Mg2Rh4GaSn (space group P4/mmm, #123) by r²SCAN -> DOS(EF) (with SOC) 0.19 per eV per atom
NaUS3 (space group P21/m, #11) by r2SCAN+rVV10 -> heat of formation -1.45 eV per atom
ScPtP (space group P-6m2, #187) by r²SCAN -> worst-axis ρ0λ 17.9 ×10⁻¹⁶ Ω m²
Li3Al2CrO6 (space group C2/m, #12) by HSE06 -> size of the largest magnetic moment inside any chromium atomic sphere 2.45 μ_B
Ti2BiAs (space group P63/mmc, #194) by r²SCAN -> interband ε2 at 0.5 eV 57, interband ε2 at 0.75 eV 44, interband ε2 at 1 eV 33, interband ε2 at 1.25 eV 25, interband ε2 at 1.5 eV 20, interband ε2 at 2 eV 16
Rb3La3PaS8 (space group R-3m, #166) by r2SCAN+rVV10 -> mn* parallel to the (001) plane 1.2 m_e, me*[001] 1.1 m_e
NdNi2As2 (space group I4/mmm, #139) by r²SCAN -> real part of the dielectric function at 633 nm -2.7, optical dielectric constant (imaginary part, 633 nm) 14
MgMnPdAu (space group F-43m, #216) by r2SCAN + SOC -> anisotropy constant K 3.48 MJ/m³, magnetocrystalline anisotropy (MCA) 1.4 meV per magnetic atom
RhAu4 (space group I4/m, #87) by r²SCAN -> calculated Eg (with SOC) 0.00 eV
MnRh5Ir2 (space group I4/mmm) by r²SCAN -> L* value 90, CIELAB a* (+ red, − green) -1, CIE 1976 b* coordinate 3, chroma (C*ab) 3
SrRhPtGe2 (space group I-4m2) by r²SCAN -> spectral width of the hyperbolic regime 0.00 eV, mean interband ε″ (800–2500 nm) 25
Pr2Pd2Cd (space group P4/mbm, #127) by r²SCAN -> volume per atom 24.1 A^3/atom